DFT results

ScRhCoSi2 (space group C2, No. 5), +1% uniaxial strain along [100]; PBEsol; electronic density of states near the Fermi level (within about 0.4 eV) 0.522 states/eV per atom; elastic strain energy 1.154 meV atom⁻¹; uniaxial normal stress (compression negative) 2.539 GPa
Ni8AuAgSn2 (space group P3m1, No. 156); WC; electronic density of states near the Fermi level (within about 0.4 eV) 1.121 states/eV per atom
Sb3Se3O (space group P63/m, No. 176), on the lattice of Bi3Se3O; OFR2 (remark: doubtful); electronic density of states near the Fermi level (within about 0.4 eV) 0.275 states/eV per atom
CuSn2O3 (space group P4mm, No. 99), +1.5% uniaxial strain along [110], other dimensions held; LDA; electronic density of states near the Fermi level (within about 0.4 eV) 0.344 states/eV per atom
In7AlAs8 (space group Pmm2), on the lattice of In7AlSb8; OFR2 (remark: doubtful: a control may not isolate what it is meant to, or may not be quite as described); electronic density of states near the Fermi level (within about 0.4 eV) 0.415 states/eV per atom
PdCo2Ni2Si10 (space group R3m, No. 160), at 3 GPa; HSE06; electronic density of states near the Fermi level (within about 0.4 eV) 0.154 states/eV per atom
Hf12Te3S (space group P1, No. 1); PBEsol; electronic density of states near the Fermi level (within about 0.4 eV) 0.692 states/eV per atom
Zr3Ti5Si8 (space group Pm, No. 6); LDA; electronic density of states near the Fermi level (within about 0.4 eV) 0.398 states/eV per atom
BaLa5Se8 (space group I-4, No. 82); PBEsol; electronic density of states near the Fermi level (within about 0.4 eV) 0.613 states/eV per atom; Voigt–Reuss–Hill shear modulus 34.37 GPa; E_VRH 88.03 GPa; elastic stiffness c11 120.9 GPa; elastic stiffness c12 40.58 GPa; elastic stiffness c13 38.01 GPa
FeNi9Zn2 (space group P4/mmm, No. 123), at 7.5 GPa; PBEsol; electronic density of states near the Fermi level (within about 0.4 eV) 1.034 states/eV per atom; spin polarization near the Fermi level -30.60 %; maximum local spin moment 2.562 μB
Nb3VO8 (space group Pmmm), -0.8% uniaxial strain along [100]; PBEsol; electronic density of states near the Fermi level (within about 0.4 eV) 0.490 states/eV per atom; spin polarization near the Fermi level 38.60 %; maximum local spin moment 1.594 μB
FeCoPd4Ni10 (space group C2/m, No. 12), -1% uniaxial strain along [010]; HSE06; electronic density of states near the Fermi level (within about 0.4 eV) 0.347 states/eV per atom; spin polarization near the Fermi level -42.63 %; maximum local spin moment 3.361 μB
Mn2Ir5Rh5 (space group Pmmm, No. 47); LDA; electronic density of states near the Fermi level (within about 0.4 eV) 1.074 states/eV per atom; spin polarization near the Fermi level 18.66 %; maximum local spin moment 2.281 μB
Sr2NiO4 (space group I4/mmm, No. 139), spins alternating (101) planes; PBEsol; electronic density of states near the Fermi level (within about 0.4 eV) 1.059 states/eV per atom; maximum local spin moment 0.134 μB; total energy minus that of the run with ferromagnetic starting moments -0.87 meV per Ni atom
CaNi2Pd2Pb6 (space group Amm2, No. 38); HISS; electronic density of states near the Fermi level (within about 0.4 eV) 0.406 states/eV per atom
Hf3TaAl2C2 (space group P-3m1), P-3m1 order with 17% unlike pairs; v2-sregTM; electronic density of states near the Fermi level (within about 0.4 eV) 0.309 states/eV per atom
Ge4Si5C3 (space group Cm, No. 8), at 4 GPa; HSE06; electronic density of states near the Fermi level (within about 0.4 eV) 0.200 states/eV per atom
Cr2As (space group Fm-3m); LDA+U+SOC (remark: not the ground state); electronic density of states near the Fermi level (within about 0.4 eV) 0.603 states/eV per atom; maximum local spin moment 3.374 μB; maximum absolute site-resolved orbital moment m_orb 0.012 μB [experimental value: Cr2As (P4/nmm): ordered moment = 1.2 μB (for Cr, 77 K, Cr II site)]
NbVReMoB4 (space group Amm2, No. 38), -0.5% biaxial strain in the (100) plane; rMS-RPBEl; electronic density of states near the Fermi level (within about 0.4 eV) 0.415 states/eV per atom
TaSiC2 (space group P3m1, No. 156), +0.8% biaxial strain in the (0001) plane; r2SCAN; electronic density of states near the Fermi level (within about 0.4 eV) 0.296 states/eV per atom; elastic strain energy 2.045 meV atom⁻¹; mean in-plane stress (negative in compression) 3.356 GPa
Pt6HfGe4 (space group P-6m2, No. 187); HSE06; electronic density of states near the Fermi level (within about 0.4 eV) 0.244 states/eV per atom
TaCoTe5 (space group Cmcm); HSE06 (remark: doubtful); electronic density of states near the Fermi level (within about 0.4 eV) 0.333 states/eV per atom
Sn5HgSe6 (space group C2/m, No. 12); r2SCAN-L; electronic density of states near the Fermi level (within about 0.4 eV) 0.280 states/eV per atom
AuSnSb (space group P-43m, No. 215); PBEsol (remark: doubtful); electronic density of states near the Fermi level (within about 0.4 eV) 0.336 states/eV per atom
Li3MgIr4Zn4 (space group Cm, No. 8); PBEsol; electronic density of states near the Fermi level (within about 0.4 eV) 0.628 states/eV per atom
Mg8Pt4Pd2LiZn (space group P2/m, No. 10); PBEsol; electronic density of states near the Fermi level (within about 0.4 eV) 0.326 states/eV per atom
Y2CoIn8 (space group P4/mmm, No. 123); rVV10; electronic density of states near the Fermi level (within about 0.4 eV) 0.441 states/eV per atom
Hf4CAs (space group I41md, No. 109); HSE06; electronic density of states near the Fermi level (within about 0.4 eV) 0.336 states/eV per atom
Sc10Sb3P5Te2 (space group Amm2, No. 38); r2SCAN-L; electronic density of states near the Fermi level (within about 0.4 eV) 0.276 states/eV per atom
Mg2GdLi (space group I4/mmm), on the lattice of Mg2GdAg; PBEsol+U; electronic density of states near the Fermi level (within about 0.4 eV) 0.614 states/eV per atom; maximum local spin moment 7.393 μB
MoW3Te8 (space group Cm); optB88-vdW; electronic density of states near the Fermi level (within about 0.4 eV) 0.269 states/eV per atom
MgSn2HgSe4 (space group Cmmm); r2SCAN; electronic density of states near the Fermi level (within about 0.4 eV) 0.258 states/eV per atom; total energy with respect to the P2/m-ordered phase 8.407 meV atom⁻¹